DFT results

Formula & Space group & Case & Theory & Remark & Electron work function [eV] \\
\hline
Co$_{2}$Hf$_{3}$Si$_{4}$ & C2/m & (110) facet, 14.2 Å thin film & HSE03 & - & 3.7 \\
Co$_{3}$Ni$_{2}$Ag & P-6m2 & (11-20) facet, 5.1 Å thin film & HISS & doubtful: the cells may be in different spin or electronic states, so their differences needn't come from the stated change & 4.2 \\